Simulation summary

| formula | theory | shortest distance across [Å] |
|---|---|---|
| PrAlO3(01-12)/Sr2Sn(100) | r2SCAN+rVV10 | 2.49 |